Calculated properties

formula & space group & case & method & density of electronic states g(E) within roughly 0.2 eV on either side of the Fermi level [states/eV per atom] & Fermi velocity averaged over the Fermi surface [10⁵ m/s] & near-EF spin polarization [%] & maximum spin magnetic moment on a single atom [μ_B] & observed \\
\hline
L12 MnZn3 & Pm-3m, No. 221 & lattice fixed to that of VZn3 & r²SCAN & 0.472 & 6.523 & -43.08 & 3.536 & unstrained MnZn3 (α): ordered moment = 2.5 μB (for Mn, neutron diffraction) \\